Computed values

Calculations on the etch step (*CH2)2(*O)SiF + HF(g) + NH3(g) → (*CH2)(*O)SiF2 + *CH3 + NH3(g) (HF breaking the Si-C back bond, with NH3 as the proton's relay; CH2 in place of two of the site's O neighbours) on α-cristobalite SiO2(101) with 4.9 single silanols per nm² (1.63 nm² cell) with ωB97M-V//r2SCAN+rVV10 with a CCSD(T) cluster correction (remark: r2SCAN+rVV10 missed its lab check on barriers; a higher saddle may lie on the way; the saddle covers only a later part of the step; the saddle covers only part of the step) yield a reverse activation barrier relative to the adsorbed products of 1.86 eV.
With RPBE, we obtain for a Si dangling bond back-bonded to three O atoms near the Si(001)/SiO2 interface, model 2 (2.6 Å into the amorphous SiO2 from interface 1, total charge 0, reaction: Si• + H2S → Si-SH + H) (remark: one path at one site in one model; the bonds that change differ from those named; the released atom ends up bonded, not free; not checked against measurements) an E_TS − E_FS of 1.19 eV.
Calculations on a Si•(Si₂Ge) dangling bond near the SiO2/Si0.75Ge0.25(110) interface with the Si0.75Ge0.25 held to the Si in-plane lattice (0.8 Å into the Si0.75Ge0.25 from interface 2, total charge 0, reaction: Si-H → bare Si + H in a nearby bond) with HISS (remark: one path at one site in one model; the climb out of an intermediate well exceeds this barrier; more than one step, with one saddle converged; the products have a lower arrangement; the same calculation in HSE06 missed its lab check) yield an E_TS − E_FS of 0.77 eV.
Calculations on the etch step (*Si)SiF3 + Br(g) → *Si• + SiBrF3(g) (Br• breaking the last Si-Si back bond; once the site has reacted with 2 F2) on Si(100)-(2×1) surface with every surface dimer terminated by one F per atom (1.18 nm² cell) with RPBE//r2SCAN+rVV10 (remark: r2SCAN+rVV10 missed its lab check on barriers; a barrierless path may exist; its electronic state is in doubt; semilocal DFT tends to lower or remove radicals' barriers) yield a reverse activation barrier relative to the adsorbed products of 2.57 eV and an effective barrier including desorption, defined as the largest rise from any state to a later state of 0.41 eV.